Simulation summary

Compound & Symmetry & Case & Functional & Remark & Result \\
\hline
Be12Au & I4/mmm & neutral H interstitial, 52-atom cell & r²SCAN & - & electronic DOS in a window of about ±0.4 eV centered on the Fermi energy 0.213 states/eV per atom \\
HfRu3C & R-3m & - & MS1 & - & electronic DOS in a window of about ±0.4 eV centered on the Fermi energy 0.294 states/eV per atom \\
Ta3Fe & Pm-3n & Ti substituting for Ta, 1 in 24 & GAM & - & electronic DOS in a window of about ±0.4 eV centered on the Fermi energy 0.834 states/eV per atom \\
Cu$_{3}$Sn & P6$_{3}$/mmc & Au replacing Sn, 16.7% Au doping & MS-B86bl & - & electronic DOS in a window of about ±0.4 eV centered on the Fermi energy 0.292 states/eV per atom \\
WMo$_{2}$SnS$_{8}$ & P3m1 & - & GFN1-xTB (tight binding) & doubtful: it relaxed to a cell whose proportions differ from the given one's by over 8% & electronic DOS in a window of about ±0.4 eV centered on the Fermi energy 0.039 states/eV per atom \\
Ag$_{5}$In$_{2}$Sn & Pmmm & neutral Ag vacancy (site 3 of 4), 32-site supercell & r²SCAN & doubtful: the k-mesh, or the interpolation on it, may be too coarse & electronic DOS in a window of about ±0.4 eV centered on the Fermi energy 0.317 states/eV per atom \\
PdNi$_{5}$PtGe$_{4}$ & P3m1 & Al replacing Ge (8-fold site), site fraction 1/12 & HSE06 & - & electronic DOS in a window of about ±0.4 eV centered on the Fermi energy 0.348 states/eV per atom \\
ZrRuAl & P31m & - & BEEF-vdW & - & electronic DOS in a window of about ±0.4 eV centered on the Fermi energy 0.696 states/eV per atom \\
Hf$_{2}$NbZr$_{3}$GeSi$_{2}$ & Amm2 & - & GGA-PBEsol & - & electronic DOS in a window of about ±0.4 eV centered on the Fermi energy 0.494 states/eV per atom; highest zone-center phonon frequency of the computed cell 366.6 cm⁻¹ \\
SrMgAlSi$_{3}$ & P3m1 & - & GGA-PBEsol & - & electronic DOS in a window of about ±0.4 eV centered on the Fermi energy 0.382 states/eV per atom; ΔH$_{mix}$ relative to SrMgSi$_{4}$ (P6/mmm) and SrMgAl$_{4}$ (P6/mmm) -39.80 meV/atom \\
Ti$_{2}$Te$_{3}$ & R$\bar{3}$ & neutral Ti vacancy (6-fold site), 30-site supercell & GGA-PBEsol & - & electronic DOS in a window of about ±0.4 eV centered on the Fermi energy 0.648 states/eV per atom \\
La$_{4}$GeAsS$_{2}$ & P2/m & neutral As vacancy, 32-site supercell & LDA & - & electronic DOS in a window of about ±0.4 eV centered on the Fermi energy 0.397 states/eV per atom \\